Computed values

## S solute at the Σ13 (431)/[-111] symmetrical tilt grain boundary of fcc Cu, substituting on the most compressed Cu site, one solute atom per 0.98 nm²
r2SCAN results
remark: this method missed its lab check
dopant or impurity segregation energy, bulk Cu substitutional site as zero (negative if trapped): -0.14 eV